First-principles data

compound, symmetry, system, functional, remark, result
hydroxylated monoclinic ZrO2 (-111) facet with 4.5 μ-OH groups per nm², -, "Zr atom (in C4H11N2Zr; bonded to 2 N and C, and to 2 O of the surface) of the adsorbed product of the step O-Zr(NMe2)3* → O-Zr(NMe2)(NMeCH2)* + HNMe2 (earlier: Zr(NMe2)4 binds at O-H and loses NMe2 as HNMe2), coverage 0.75 per nm²", r²SCAN ΔSCF on r²SCAN+rVV10 geometries, "its lab check passed, but had no case like this; the product may have lower forms; less sure for a transition metal in a compound", core-level Zr 3d5/2 binding-energy shift (relative to the substrate's own line) -1.10 eV; initial-state part of the Zr 3d5/2 shift (relative to the substrate's own line) -1.09 eV; final-state (screening) part of the Zr 3d5/2 shift (relative to the substrate's own line) -0.01 eV
cubic diamond (C), -, "iron interstitial, charge +1, 1 unpaired electron", PBEsol (partly with r²SCAN force constants) + T-matrix, "not checked against measurements; leaves out scattering by the defect's spin or reorientation; from a small supercell, whose images affect the defect strongly", "lowest resonant phonon-scattering frequency (sharp or broad, from the scattering phase shifts) 7.6 THz"
bare Rh(111), -, "ordered monolayer of the carboxylic acid C13H23F3O2 (R-COOH → RCOO* + ½ H2, R = 12,12,12-trifluorododecyl), 3.22 molecules per nm², 1 per cell", BEEF-vdW on rev-vdW-DF2 geometries, not checked against measurements, "reaction energy per molecule (from the uncoated surface and the gas, negative if favourable) -1.42 eV; work function of the uncoated surface 5.37 eV"
4H-SiC, P63mc, "Be on Si's site next to Ga on Si's site, 4H polytype, charge 0, spin 1/2, on the hexagonal site of Si and the hexagonal site of Si, about C1 symmetry, nucleus: Si with 4 C at 1.86 to 1.90 Å, 1.86 Å from the atom with the most spin", r²SCAN on HSE06 geometries, not fully relaxed; probably depends on the cell's size; the isotropic part lacks core polarization, isotropic ²⁹Si hyperfine coupling a 10.3 MHz; axial ²⁹Si hyperfine coupling b (A∥ = a + 2b) 0.21 MHz